DFT results

formula	system	functional	remark	quadrupole coupling C_Q of ⁶⁷Zn [MHz]
InGaZnO₄ (amorphous, low density, 5.24 g/cm³)	Zn atom (bonded to 3 O; 1.56 Å from the defect) at an O vacancy (charge 0; the missing O was bonded to 1 In and 2 Zn; nearest metals Zn at 1.6 Å, In at 1.8 Å, Zn at 2.1 Å, Zn at 3.8 Å and In at 4.0 Å)	HSE06 on r²SCAN geometries	such values missed their lab check; a learned potential made the glass	27.4